Simulation summary

Ni2Ga3/AlGaN2(000-1) was studied in r²SCAN with HSE06 band edges (remark: this method failed its lab check), where its Schottky barrier height for electrons equals 1.84 eV and its Schottky barrier height for holes equals 2.34 eV.
LaAlO3(11-20) (R-3c) (distorted by relaxation) on top of RuAl(110) (Pm-3m) was studied in r²SCAN+rVV10 (remark: this method missed its lab check), where its static relative permittivity of the film normal to the interface equals 25.5.
a BeHf/amorphous HfO2 gate stack was studied in r2SCAN (remark: a learned potential made the glass), where its work function of the separated electrode equals 3.734 eV and its unrelaxed work of separation equals 3.830 J m-2.
Within dielectric-dependent PBE0, amorphous Mg0.6P0.4O1.6 on GaN (remark: a learned potential made the glass) is found to have a calculated insulator bandgap Eg of 8.401 eV.
the MgSiAs2(001) (I-42d)/Te(10-10) (P3121) heterointerface was studied in r²SCAN+rVV10 with HSE06 band edges, where its valence band offset (film relative to the substrate) equals -0.81 eV and its conduction band offset (film relative to the substrate) equals 0.54 eV.
a film of Au(001) on NbN(110) was studied in r²SCAN+rVV10, where its interfacial distance equals 2.01 Å.
VPt2/4H-SiC(000-1) was studied in r²SCAN with HSE06 band edges (remark: this method failed its lab check), where its Schottky barrier height for electrons equals 0.93 eV and its Schottky barrier height for holes equals 2.20 eV.
Cu3NbSe4(100) (P-43m) contacted by Ba2Nb5O9(001) (P4/mmm) was studied in r²SCAN+rVV10 with HSE06 band edges (remark: this method failed a lab check: a barrier's change between two metals on one substrate), where its Schottky barrier height for electrons equals 0.30 eV and its Schottky barrier height for holes equals 1.85 eV.
Within r²SCAN with HSE06 band edges, an Ir3Sc/amorphous HfO2 gate stack (remark: a learned potential made the glass; doubtful) is found to have a Schottky barrier height for holes of 3.726 eV.
Cl interstitial at the Al(001)/Ge(001) interface (1.55×10¹⁴/cm²) was studied in r2SCAN (remark: another sort of site lies lower; a lone dopant may differ; an idealized interface; this method failed its lab check), where its electron SBH equals 0.24 eV and its p-type Schottky barrier height equals 0.11 eV.
Within r²SCAN+rVV10 with HSE06 band edges, the BaSe(100) (Fm-3m)/LuNiSb(110) (F-43m) heterointerface is found to have a valence band offset (film relative to the substrate) of -2.56 eV and a conduction band offset (film relative to the substrate) of -0.24 eV.
Tb(0001) (P63/mmc) on top of AlSb(110) (F-43m) was studied in r²SCAN+rVV10 (remark: this method failed a lab check: work of separation), where its W_sep equals 1.99 J m-2.
the Ba2MgWO6(111) (Fm-3m)/CaPdF6(01-12) (R-3) heterointerface was studied in r²SCAN+rVV10 with HSE06 band edges, where its valence band offset (film relative to the substrate) equals 2.24 eV and its conduction band offset (film relative to the substrate) equals 2.09 eV.
Within r²SCAN+rVV10 with HSE06 band edges, P43212 ZnP2(001) on P41212 SiO2(001) is found to have a valence band offset (film relative to the substrate) of 3.23 eV and a conduction band offset (film relative to the substrate) of -2.20 eV.
Within r²SCAN+rVV10 with HSE06 band edges, the La2Hf2O7(110) (Fd-3m)/Ca3WO6(010) (P21/c) heterointerface is found to have a valence band offset (film relative to the substrate) of 0.33 eV and a conduction band offset (film relative to the substrate) of 1.61 eV.
Within r²SCAN with HSE06 band edges, V2C/GaN(10-10) (remark: this method failed its lab check) is found to have a Schottky barrier height for electrons of 0.63 eV and a Schottky barrier height for holes of 2.52 eV.